Calculated properties

According to PBEsol on rescaled r2SCAN geometries, a free-standing (10-10) nanofilm (thickness 1.12 nm) of MoP in No. 187 (asymmetric slab of 8 atomic layers, ordered Cl adlayer of 9.7 atoms/nm² on the P-terminated top surface, T = 300 K, transport along [0001]) (remark: not checked against measurements; the adsorbed atoms are so close that they probably repel and overlap) has a ballistic conductance per width G/W at -0.2 eV relative to the Fermi level of 10.1 G₀/nm, a ballistic conductance per width G/W at -0.1 eV relative to the Fermi level of 7.74 G₀/nm, a ballistic conductance per width G/W at +0.1 eV relative to the Fermi level of 7.48 G₀/nm and a ballistic conductance per width G/W at +0.2 eV relative to the Fermi level of 8.14 G₀/nm. At the PBEsol on rescaled r2SCAN geometries level, a free-standing (111) nanofilm (thickness 1.1 nm) of Rh in No. 225 (5 atomic planes, ordered array of 8 F adatoms per nm² on the upper surface, at 300 K, current flow in the [1-21] direction) (remark: not checked against measurements) shows a ballistic conductance normalised to width of 21.1 G₀/nm, a Sharvin conductance per unit cross section GSh/A of 1.50 ×10¹⁵ S/m², a ratio of ballistic conductance per cross-sectional area to that of the bulk of 0.647 and a fraction of bulk conductivity at the same constant scattering time of 0.490. At the RPBE on rescaled r2SCAN geometries level, a free-standing (110) nanofilm (thickness 0.67 nm) of Mo in No. 229 (3-layer slab at 300 K, current in the [001] direction) (remark: not checked against measurements) shows a ballistic conductance normalised to width of 13.0 G₀/nm, a Sharvin conductance per unit cross section GSh/A of 1.50 ×10¹⁵ S/m², a ratio of ballistic conductance per cross-sectional area to that of the bulk of 1.20 and a fraction of bulk conductivity at the same constant scattering time of 0.990. At the r2SCAN level, a free-standing 0.83 nm thick (111) film of Cu in Fm-3m (4 atomic layers, 300 K, current along [1-21]) (remark: not checked against measurements) shows a ballistic conductance per width G/W at -0.2 eV relative to the Fermi level of 11.9 G₀/nm, a ballistic conductance per width G/W at -0.1 eV relative to the Fermi level of 12.0 G₀/nm, a ballistic conductance per width G/W at +0.1 eV relative to the Fermi level of 12.4 G₀/nm and a ballistic conductance per width G/W at +0.2 eV relative to the Fermi level of 12.5 G₀/nm. According to RPBE on rescaled r2SCAN geometries, a free-standing (111) nanofilm (thickness 0.22 nm) of Ir in No. 225 (1-atomic-layer slab, [10-1] transport direction, 300 K) (remark: not checked against measurements; the relaxation wasn't fully converged) has a ballistic conductance normalised to width of 9.64 G₀/nm, a Sharvin conductance per unit cross section GSh/A of 3.33 ×10¹⁵ S/m², a ratio of ballistic conductance per cross-sectional area to that of the bulk of 1.67, a fraction of bulk conductivity at the same constant scattering time of 1.69 and a relative contribution of the majority spin channel to the total ballistic conductance of 32 %.